Calculated properties

At the DFT-r2SCAN level, ZrCaO3 [Cm, #8] ((010)-plane biaxial strain: -2.4%) shows a maximum first-shell Zr–neighbour separation r_max of 2.261 Å and a lattice strain perpendicular to the (010) planes of 2.190 %.
According to DFT-PBEsol, AlZrHf2 [Pmm2, #25] ((010)-plane biaxial strain: +1.6%) has a maximum first-shell Zr–neighbour separation r_max of 3.155 Å and a lattice strain perpendicular to the (010) planes of -1.447 %.
At the DFT-r2SCAN level, Zr2Pb4Sb2O13 [Imm2, #44] (6 GPa) shows a maximum first-shell Zr–neighbour separation r_max of 2.094 Å and a volumetric change of -3.836 %.
According to DFT-PBEsol, ZrS2 [P21/c, #14] (ε_[001] = -0.75%, uniaxial) has a maximum first-shell Zr–neighbour separation r_max of 2.654 Å and an average lateral strain of 0.149 %.
According to DFT-PBE, monoclinic ZrO2 ((100)-plane biaxial strain: +1.6%) has a maximum first-shell Zr–neighbour separation r_max of 2.361 Å and a lattice strain perpendicular to the (100) planes of -1.173 %.
According to DFT-PBEsol, Zr2VRu3Si3 [Amm2] has a maximum first-shell Zr–neighbour separation r_max of 3.003 Å.
According to DFT-PBE, Ti3Zr2N5 [C2/m, #12] (ε_[001] = +2.4%, uniaxial) has a maximum first-shell Zr–neighbour separation r_max of 2.326 Å and an average lateral strain of -0.621 %.
According to PBE+D3(BJ), WZrS2Te2 [Pm] (+2.4% uniaxial strain along [010]) has a maximum first-shell Zr–neighbour separation r_max of 2.531 Å and an average lateral strain of -0.559 %.
According to DFT-r2SCAN, HfZrSn2S8 [C2/m] (-0.5% uniaxial strain along [010]) has a maximum first-shell Zr–neighbour separation r_max of 2.621 Å and an average lateral strain of 0.117 %.
At the DFT-PBE level, ZrTa2TiSi4 [Pmm2] (+1.5% uniaxial strain along [010]) shows a maximum first-shell Zr–neighbour separation r_max of 3.155 Å and an average lateral strain of -0.517 %.
According to DFT-r2SCAN, Zr2HfN3 [C2/m, #12] (ε_[001] = -2%, uniaxial) has a maximum first-shell Zr–neighbour separation r_max of 2.332 Å and an average lateral strain of 0.553 %.
According to DFT-PBEsol, ZrCaC4 [P-1, #2] ((001)-plane biaxial strain: +2.4%) has a maximum first-shell Zr–neighbour separation r_max of 2.580 Å and a lattice strain perpendicular to the (001) planes of -2.742 %.
At the DFT-PBEsol level, Ti9ZrGe6 [Amm2, #38] ((010)-plane biaxial strain: +1.6%) shows a maximum first-shell Zr–neighbour separation r_max of 3.243 Å and a lattice strain perpendicular to the (010) planes of -1.016 %.
At the PBE+D3(BJ) level, Mo3ZrS8 [Pmm2, #25] ((010)-plane biaxial strain: +2.4%) shows a maximum first-shell Zr–neighbour separation r_max of 2.581 Å and a lattice strain perpendicular to the (010) planes of -0.850 %.
At the DFT-PBEsol level, Zr3HfO8 [Amm2, #38] ((010)-plane biaxial strain: +3%) shows a maximum first-shell Zr–neighbour separation r_max of 2.098 Å and a lattice strain perpendicular to the (010) planes of -2.227 %.
According to DFT-PBEsol, TiZr2HfO8 [Pm, #6] ((001)-plane biaxial strain: -2.4%) has a maximum first-shell Zr–neighbour separation r_max of 2.234 Å and a lattice strain perpendicular to the (001) planes of 2.124 %.
According to DFT-PBEsol, TiZrPb2O6 [Pmm2, #25] has a maximum first-shell Zr–neighbour separation r_max of 2.295 Å.
According to DFT-r2SCAN, HfZr4O10 [Immm, #71] (3 GPa) has a maximum first-shell Zr–neighbour separation r_max of 2.197 Å and a volumetric change of -1.120 %.
According to DFT-PBEsol, ZrGeSi2O8 [C2, #5] ((100)-plane biaxial strain: -4.5%) has a maximum first-shell Zr–neighbour separation r_max of 1.951 Å and a lattice strain perpendicular to the (100) planes of -0.368 %.
According to DFT-r2SCAN, Ba3ZrTi2O9 [Cmm2] (+0.8% biaxial strain in the (100) plane) has a maximum first-shell Zr–neighbour separation r_max of 2.122 Å and a lattice strain perpendicular to the (100) planes of -0.435 %.
According to DFT-PBEsol, Hf5Zr3N8 [Cm] (-2% uniaxial strain along [010]) has a maximum first-shell Zr–neighbour separation r_max of 2.309 Å and an average lateral strain of 0.583 %.
At the DFT-r2SCAN level, ZrHf2GeO8 [P2/m, #10] ((001)-plane biaxial strain: -1%) shows a maximum first-shell Zr–neighbour separation r_max of 2.117 Å and a lattice strain perpendicular to the (001) planes of 1.195 %.
According to DFT-r2SCAN, Mo2Ti2ZrHfN6 [Pm, #6] ((001)-plane biaxial strain: -1%) has a maximum first-shell Zr–neighbour separation r_max of 2.256 Å and a lattice strain perpendicular to the (001) planes of 0.857 %.
At the DFT-PBE level, TiZrSi2 [Pmn21, #31] ((010)-plane biaxial strain: +1.6%) shows a maximum first-shell Zr–neighbour separation r_max of 2.942 Å and a lattice strain perpendicular to the (010) planes of -1.265 %.